Pd2Si2Sm in No. 139 by r2SCAN -> 5d orbital population per Sm atom (occupied states) 2.2, band center ε_5d − EF of occupied Sm states -2.56 eV, 4d orbital population per Pd atom (occupied states) 9.3, band center ε_4d − EF of occupied Pd states -3.84 eV, 3p orbital population per Si atom (occupied states) 2.9, band center ε_3p − EF of occupied Si states -3.51 eV
MgTi3S6 in P-3m1 by r²SCAN+rVV10 -> minimum titanium–sulfur bond distance d_min 2.38 angstrom, minimum magnesium–sulfur bond distance d_min 2.54 angstrom
ScZn3 in No. 63 by r2SCAN -> atomic volume 16 Å³/atom
AuBa4In in No. 15 by r2SCAN -> atomic volume 46 Å³/atom